## SnSi4C in #156
DFT (LDA) results
computed gap between filled and empty levels: 0.000 eV

## (1 1 0)-oriented B2 VRu surface, film 12.6 angstroms in thickness
DFT-HSE06 results
work function: 4.59 eV

## CaTiN2 in #59, phosphorus atom occupying a nitrogen lattice site (6-fold site), 1/16 substitution
r2SCAN+D3(BJ) results
computed widest gap near the Fermi level: 0.843 eV
computed gap between filled and empty levels: 0.843 eV

## ordered HgSe0.125Te0.875 in #111
DFT (LDA) results
remark: doubtful: it includes the strain energy of another functional's geometry
formation energy: -0.15 eV/atom

## Hf6TiN7 in #139, zirconium atom occupying a hafnium lattice site (site 1 of 3), dopant: Zr, 8.33%
DFT-HSE06 results
density of states within about 0.4 eV of the Fermi level: 0.281 states/eV per atom

## MgScZnIn in F-43m, Li substituting for Mg, 1 in 8
r2SCAN+SOC results
density of states within about 0.4 eV of the Fermi level: 0.335 states/eV per atom

## LaZn2GaGe in #129
r2SCAN+D3(BJ)-ATM+SOC results
density of states within about 0.4 eV of the Fermi level: 0.209 states/eV per atom

## Pd8AgGa2 in C2/m, (110) surface, 7.6 Å film
DFT-r2SCAN results
surface energy: 1.57 J/m2

## MgCd3Hg2Te6 in #156
DFT-HSE06 results
computed widest gap near the Fermi level: 0.847 eV
computed gap between filled and empty levels: 0.847 eV

## ScIn2AlN4 in I-4, (100) surface, 4.8 Å film
r2SCAN+D3(BJ) results
surface energy: 2.36 J/m2

## scandium(III) telluride (Sc2Te3) in #15, (0 1 0)-oriented surface, film 18.3 angstroms in thickness
N12 results
remark: doubtful: it includes the strain energy of another functional's geometry
surface energy: 0.23 J/m2

## CsCl-type iron monosilicide, germanium atom occupying a silicon lattice site, 1/16 substitution
SG4 results
substitution energy: 1.27 eV

## Pd2P in Fm-3m, (111) surface, 16.3 Å film
DFT-HSE06 results
remark: doubtful: it includes the strain energy of another functional's geometry
surface energy: 0.60 J/m2

## Ti4Rh8NiPd3 in #139
DFT-r2SCAN results
formation energy: -0.63 eV/atom

## (0001)-oriented TaNi3 surface in #166, film 6.4 angstroms in thickness
HISS results
work function: 5.04 eV

## (0 0 1)-oriented CeTeCl surface in #129, film 8.1 angstroms in thickness
DFT-r2SCAN results
work function: 5.46 eV